Simulation summary

DFT-r2SCAN run on (103) Ni3 Pd4 surface in I4/mmm finished: work function = 4.6 eV
r2SCAN+rVV10 run on (001) anti-PbO-type CoSe surface finished: work function = 4.8 eV
DFT-r2SCAN run on (114) Nb2 Tc1 surface in I4/mmm finished: work function = 3.8 eV
r2SCAN+rVV10 run on BaCdInBi2 in R-3m, (0001) surface finished: work function = 4.2 eV
DFT-r2SCAN run on (112) Ni1 P1 Pd5 surface in P4/mmm finished: work function = 4.9 eV
DFT-r2SCAN run on (114) Ba1 N2 Ni2 surface in I4/mcm finished: work function = 2.3 eV
r2SCAN+rVV10 run on (10-12) Co3 Cr1 Sc2 surface in P63/mmc finished: work function = 3.5 eV
DFT-r2SCAN run on (001) Co3 Ga1 surface in P4/mmm finished: work function = 4.5 eV
DFT-r2SCAN run on (103) Co1 Cr1 Lu1 Si2 surface in P4/nmm finished: work function = 4.1 eV
DFT-r2SCAN run on (112) Al1 Ni5 P1 surface in P4/mmm, nonmagnetic calculation finished: work function = 4.9 eV
DFT-r2SCAN run on (210) Nb1 Si1 Zr1 surface in Pnma finished: work function = 4.2 eV
DFT-r2SCAN run on FeCo4Ga3 in P4/mmm, (104) surface finished: work function = 4.7 eV
DFT-r2SCAN run on (001) Rh1 V1 surface in I41/amd finished: work function = 4.4 eV
DFT-r2SCAN run on (131) B3 Co1 Fe4 surface in Cmcm finished: work function = 5.0 eV
DFT-PBEsol run on (01-15) Ge1 La2 Ru3 surface in R-3m finished: work function = 3.2 eV
DFT-r2SCAN run on (110) As1 Fe1 Ni1 Sb1 surface in Pmn21 finished: work function = 4.8 eV
DFT-r2SCAN run on (111) Ag1 Ni1 Pd2 surface in P4/mmm finished: work function = 4.7 eV
DFT-r2SCAN run on (010) Al1 Ir1 Mn3 surface in P212121 finished: work function = 4.4 eV
DFT-r2SCAN run on (112) Cr1 Nb5 O4 surface in P4/mmm, nonmagnetic calculation finished: work function = 4.1 eV
DFT-r2SCAN run on (112) B4 Mn1 Ta2 surface in Immm finished: work function = 4.4 eV
DFT-r2SCAN run on (110) Cu1 Li2 Pt1 surface in Fm-3m finished: work function = 3.5 eV
DFT-r2SCAN run on PbSn2 in C2/m, (21-1) surface finished: work function = 4.2 eV
DFT-r2SCAN run on ZrNb5C5 in C2/m, (201) surface finished: work function = 3.3 eV
DFT-r2SCAN run on Co2Al2Si in P-3m1, (11-20) surface, no spin finished: work function = 4.8 eV